{"formula": "hydroxylated α-Al2O3(0001), with 15.3 bridging OH per nm²", "case": "reaction O-AlMe(OiPr)* + O3 → O-AlMe(OCMe2-OOOH)* (oxidant's insertion; following O-H* + AlMe2(OiPr) → O-AlMe(OiPr)* + CH4; the grafted Al is bonded to one O and one OH of the surface), 1.37 nm² cell", "xc": "transition-state theory on ωB97M-V//r2SCAN+rVV10", "remark": "not checked against measurements; a barrierless path may exist; a higher saddle may lie on the way; a lower path may exist; a spin crossing wasn't calculated; one determinant describes ozone poorly", "log rate (base 10, s⁻¹ per free site) with the gas at 1 Torr as the initial state, at 300 °C": 1.3, "log rate (base 10, s⁻¹ per free site) with the gas at 1 Torr as the initial state, at 400 °C": 1.5}
{"formula": "amorphous SiO2 with 4.1 F per nm²", "case": "etch step (*O)2SiF2 + HF(g) → (*O)SiF3 + *OH (HF breaking the Si-O back bond; once the site has reacted with 1 HF), at the Si that starts bonded to F at 1.56, F at 1.57, O at 1.60 and O at 1.60 Å, whose 1.60 Å bond breaks, 1.45 nm² cell", "xc": "transition-state theory on HSE06-D3(BJ)//r2SCAN+rVV10", "remark": "r2SCAN+rVV10 missed its lab check on barriers; one patch of a glass that a learned potential made; one site of one small amorphous model; the surface is metastable, as it has a lower form", "log10 of the rate of passage through the TS in s⁻¹ per free site from the gas-phase reactant at 1 Torr and 25 °C": -12.5, "log10 of the rate of passage through the TS in s⁻¹ per free site from the gas-phase reactant at 1 Torr and 250 °C": -6.3, "log10 of the rate of passage through the TS in s⁻¹ per free site from the gas-phase reactant at 1 Torr and 600 °C": -2.9, "log₁₀ of the surface reaction rate constant k (s⁻¹) from the adsorbed state at 25 °C": -6.9, "log₁₀ of the surface reaction rate constant k (s⁻¹) from the adsorbed state at 250 °C": 1.1, "log₁₀ of the surface reaction rate constant k (s⁻¹) from the adsorbed state at 600 °C": 5.4}
{"formula": "Si(111), with one OH on each top Si atom", "case": "etch step (*Si)3Si(OH) + HF(g) → (*Si)2SiF(OH) + *SiH (HF breaking the Si-Si back bond), 1.15 nm² cell", "xc": "transition-state theory on HSE06-D3(BJ)//r2SCAN+rVV10 with a CCSD(T) cluster correction", "remark": "r2SCAN+rVV10 missed its lab check on barriers", "log10 of the rate of passage through the TS in s⁻¹ per free site from the gas-phase reactant at 1 Torr and 250 °C": -10.8, "log10 of the rate of passage through the TS in s⁻¹ per free site from the gas-phase reactant at 1 Torr and 600 °C": -5.4, "log₁₀ of the surface reaction rate constant k (s⁻¹) from the adsorbed state at 25 °C": -20.9, "log₁₀ of the surface reaction rate constant k (s⁻¹) from the adsorbed state at 250 °C": -6.4, "log₁₀ of the surface reaction rate constant k (s⁻¹) from the adsorbed state at 600 °C": 1.4}
{"formula": "fluorinated m-HfO2(-111), F areal density 18.3 × 10¹⁴ cm⁻²", "case": "ligand transfer F* + SiBr4 → Br* + SiFBr3, which hands Br to a top Hf atom (originally bonded to 5 F and 3 O), 1.31 nm² surface cell", "xc": "transition-state theory on ωB97M-V//r2SCAN+rVV10", "remark": "r2SCAN+rVV10 missed its lab check on barriers; a higher saddle may lie on the way; a lower path may exist; the products lie above the transition state; the starting site has a lower form; the surface is metastable, as it has a lower form", "lg(r/s⁻¹) per free surface site at 150 °C, starting from the gas at a pressure of 1 Torr": -6.9, "lg(r/s⁻¹) per free surface site at 250 °C, starting from the gas at a pressure of 1 Torr": -5.6, "lg(r/s⁻¹) per free surface site at 350 °C, starting from the gas at a pressure of 1 Torr": -4.6, "log10 k (k in s⁻¹) at 150 °C, starting from the adsorbed state": -1.0, "log10 k (k in s⁻¹) at 250 °C, starting from the adsorbed state": 1.5, "log10 k (k in s⁻¹) at 350 °C, starting from the adsorbed state": 3.2}